Computed values

1. delta-ZnCl2 (100), top Zn atom (originally bonded to 4 Cl) carrying 1 SMe2, 1.82 nm² surface cell: r2SCAN+rVV10 Bader charge of the Zn atom 1.18 e, total Bader charge of the ligands 0.17 e, outward displacement of the Zn atom 0.57 Å, length of the Zn atom's shortest bond to the surface 2.34 Å, number of the Zn atom's remaining bonds to the surface 4
2. ZnF2(110), top Zn atom (originally bonded to 5 F) carrying 2 PMe3, 1.65 nm² cell: r2SCAN+rVV10 (remark: a state may be metastable) Bader charge of the Zn atom 1.05 e, total Bader charge of the ligands 0.67 e, outward displacement of the Zn atom 2.79 Å, length of the Zn atom's shortest bond to the surface 1.92 Å, number of the Zn atom's remaining bonds to the surface 2